First-principles data

When Ca2PdSb (Cmcm) (no spin) is calculated with r2SCAN+rVV10, the density is 4.29 g/cm³, the cohesive energy per atom is 3.66 eV atom⁻¹ and the electronic DOS g(EF) is 0.394 per eV per atom. When scheelite-type SrZnF₄ is calculated with r²SCAN, the density is 4.41 g/cm³, the signed distance to the hull of all other phases (positive above) is 17 meV per atom and the cohesive energy per atom is 4.53 eV atom⁻¹. When cesium europium trichloride (Pm3̄m) is calculated with GGA-PBE, the density is 3.55 g/cm³, the signed distance to the hull of all other phases (positive above) is 10 meV per atom and the cohesive energy per atom is 3.67 eV atom⁻¹. When Co1 Fe1 Si1 (Pnma) is calculated with r²SCAN, the density is 7.16 g/cm³, the signed distance to the hull of all other phases (positive above) is 193 meV per atom, the cohesive energy per atom is 4.88 eV atom⁻¹ and the electronic DOS g(EF) is 0.47 per eV per atom.